Calculated properties

## TaB2 (space group P6/mmm, no. 191), C_i diffusion
r2SCAN results
remark: not checked against measurements; the real crystal is probably full of vacancies, unlike this ideal one
migration barrier for diffusion in three dimensions (without zero-point energy): 0.88 eV
migration barrier for diffusion in three dimensions (with zero-point energy): 0.84 eV

## PtAl2 (space group Fm-3m, no. 225), F_i diffusion
PBEsol on rescaled r²SCAN geometries results
remark: not checked against measurements; the lowest interstitial has a host atom off its site, which may take a high barrier to reach; in the undisturbed crystal it would dissolve less, bind to vacancies more strongly and perhaps move faster; an unconverged hop may be higher; reaching this path from the most stable site may cost more
migration barrier for diffusion in three dimensions (without zero-point energy): 0.66 eV
migration barrier for diffusion in three dimensions (with zero-point energy from r2SCAN): 0.65 eV

## Ta4N5 (space group I4/m, no. 87), C_i diffusion, on the way C takes a site of N and pushes that atom out
r2SCAN results
remark: not checked against measurements
migration barrier for diffusion in three dimensions (without zero-point energy): 4.06 eV
migration barrier for diffusion in three dimensions (with zero-point energy): 4.03 eV

## RhAl (space group Pm-3m, no. 221), Ar_i diffusion
r²SCAN+rVV10 on rescaled r²SCAN geometries results
remark: not checked against measurements; the small cell strains the interstitial, raising its energy; the small cell strains the saddle, raising its energy; a lower path may have been missed
migration barrier for diffusion in three dimensions (without zero-point energy): 0.25 eV
migration barrier for diffusion in three dimensions (with zero-point energy from r2SCAN): 0.24 eV

## Co (space group P6_3/mmc, no. 194), C_i diffusion, ferromagnetic
RPBE results
remark: this method missed its lab check on diffusivities
migration barrier for diffusion in three dimensions (without zero-point energy): 1.60 eV
migration barrier for diffusion in three dimensions (with zero-point energy): 1.56 eV

## Ta2C (space group P-3m1, no. 164), O_i diffusion
r2SCAN results
remark: not checked against measurements
migration barrier for diffusion in three dimensions (without zero-point energy): 4.75 eV
migration barrier for diffusion in three dimensions (with zero-point energy): 4.69 eV

## V2AlC (space group P6_3/mmc, no. 194), Cl_i diffusion
r²SCAN+rVV10 on rescaled r²SCAN geometries results
remark: not checked against measurements
migration barrier for diffusion in three dimensions (without zero-point energy): 4.81 eV
migration barrier for diffusion in three dimensions (with zero-point energy from r2SCAN): 4.81 eV

## NbN (space group P-6m2, no. 187), O_i diffusion
r2SCAN results
remark: not checked against measurements; a lower path may have been missed
migration barrier for diffusion in three dimensions (without zero-point energy): 4.16 eV
migration barrier for diffusion in three dimensions (with zero-point energy): 4.10 eV

## ScAl (space group Pm-3m, no. 221), He_i diffusion
RPBE on rescaled r²SCAN geometries results
remark: not checked against measurements
migration barrier for diffusion in three dimensions (without zero-point energy): 0.27 eV
migration barrier for diffusion in three dimensions (with zero-point energy from r2SCAN): 0.25 eV

## NiAl (space group Pm-3m, no. 221), He_i diffusion
r2SCAN results
remark: not checked against measurements
migration barrier for diffusion in three dimensions (without zero-point energy): 0.05 eV
migration barrier for diffusion in three dimensions (with zero-point energy): 0.01 eV

## HfB2 (space group P6/mmm), O migration by the interstitial mechanism
r²SCAN+rVV10 on rescaled r²SCAN geometries results
remark: not checked against measurements
migration barrier for diffusion in three dimensions (without zero-point energy): 1.05 eV
migration barrier for diffusion in three dimensions (with zero-point energy from r2SCAN): 1.01 eV

## TiAl (space group P4/mmm, no. 123), He_i diffusion
r²SCAN+rVV10 on rescaled r²SCAN geometries results
remark: not checked against measurements; run without spin, though r2SCAN would give the crystal moments
migration barrier for diffusion in three dimensions (without zero-point energy): 0.29 eV
migration barrier for diffusion in three dimensions (with zero-point energy from r2SCAN): 0.27 eV